When CuPtPd [R3m, rhombohedral] is calculated with r²SCAN, the modulus of rigidity is 68 GPa and the Young modulus is 183 GPa.